DFT results

Crystal	System	Method	Remark	Result
Ag_3 on H-terminated Si(100)-(2×1), one H per dimer atom	lowest form found, unreacted with the surface	PBEsol	the same calculation in r2SCAN+rVV10 missed its lab check; the flat form isn't level	binding energy per atom against isolated adatoms (positive if bound) 0.32 eV; energy to detach one atom as an isolated adatom 0.47 eV; energy per atom relative to the bulk metal 1.26 eV; binding energy per atom against free atoms (positive if bound) 1.83 eV
4-atom Ag cluster on the bare α-Al2O3(0001) surface	lowest form found, unreacted with the surface	r²SCAN+rVV10	this method missed its lab check; the flat form isn't level	binding energy per atom against isolated adatoms (positive if bound) 1.17 eV; energy to detach one atom as an isolated adatom 1.94 eV; energy per atom relative to the bulk metal 1.12 eV; binding energy per atom against free atoms (positive if bound) 2.06 eV; energy to split into adsorbed clusters of 2 and 2 atoms 0.94 eV